Calculated properties

1. 4H-silicon carbide, H in an interstitial position paired with a vanadium substitutional on Si, 4H polytype, charge 0, spin 1, on the quasi-cubic site of Si, about Cs symmetry: r2SCAN on HSE06 geometries N↑ − N↓ summed over all C atoms 0.08 electrons, N↑ − N↓ summed over all H atoms 0.09 electrons, N↑ − N↓ summed over all Si atoms 0.13 electrons, N↑ − N↓ summed over all V atoms 1.71 electrons